Within transition-state theory on optB88-vdW//r²SCAN+rVV10 (no better than guessing on published processes), the initial uptake of PH3 with no inhibitor on bare Si(100), with buckled dimers (p(2×2)) versus methylated amorphous SiO2 (a model of SiOCH), with 2.8 Si-CH3 and 1.4 OH per nm² (precursor pressure of 10 Pa) (remark: r2SCAN+rVV10 missed its lab check on sticking probabilities; first steps on ideal surfaces, not a film's selectivity; one patch of a glass that a learned potential made; the limits are for a further step that takes 1 s or no time; the slab may have a lower form; this approach missed its lab check on selectivity; uptake on bare Si may be too low) is found to have a lower-bound log10 uptake selectivity (rate on bare Si over rate on SiOCH) at 400 °C of 19.4, a lower-bound log10 uptake selectivity (rate on bare Si over rate on SiOCH) at 500 °C of 15.2, a lower-bound log10 uptake selectivity (rate on bare Si over rate on SiOCH) at 600 °C of 12.0, an upper limit at 400 °C of log10(uptake rate on bare Si / uptake rate on SiOCH) of 21.3, an upper limit at 500 °C of log10(uptake rate on bare Si / uptake rate on SiOCH) of 18.9 and an upper limit at 600 °C of log10(uptake rate on bare Si / uptake rate on SiOCH) of 17.0.